* near-interface Si vacancy at pseudomorphic Ge on Si(001), 3.4 Å from interface 1 into the Si, bonded to 4 Si atoms: DFT (r2SCAN) (remark: one site in one model; shallow levels aren't counted) stable charge across the gap of Ge -2 e
* amorphous GaZnO_x (Ga/Zn = 1/1), O atom (neighbours Ga at 1.81 Å (which has 4 O), Ga at 1.82 Å (4 O), Zn at 2.10 Å (4 O); 2.58 Å from the defect) at interstitial H (charge -1; as H on metal; nearest metals Zn at 1.7 Å, Zn at 1.7 Å, Ga at 3.1 Å, Ga at 3.2 Å and Ga at 3.4 Å): LAK on r2SCAN geometries (remark: such values missed their lab check; a learned potential made the glass; usually not the lowest form at this charge) quadrupole coupling C_Q of ¹⁷O 5.29 MHz, field-gradient asymmetry η 0.21
* HfZrO4 (Pc), Al on Zr's site next to Si on Hf's site, polar orthorhombic phase, Hf and Zr in alternate (001) planes, charge 0, spin 1/2, about C1 symmetry, nucleus: Hf with 7 O at 2.09 to 2.25 Å, 3.66 Å from the atom with the most spin: PBEsol on HSE06 geometries (remark: a lower, rearranged state exists; the isotropic part lacks core polarization) isotropic ¹⁷⁷Hf hyperfine coupling a -8.69 MHz, axial ¹⁷⁷Hf hyperfine coupling b (A∥ = a + 2b) 0.18 MHz
* a free-standing (001) film of 2 cation layers cut from polar orthorhombic (Pca21) ZrO2, polar axis c, with 2 H2O taken up on each face per 27 Å² cell: r2SCAN+rVV10 (remark: not checked against measurements; it may have no barrier to the lower form; only metastable) effective coordination number in cation layer 1 (counted from the polarization's positive face) 6.6, effective coordination number in cation layer 2 (counted from the polarization's positive face) 7.6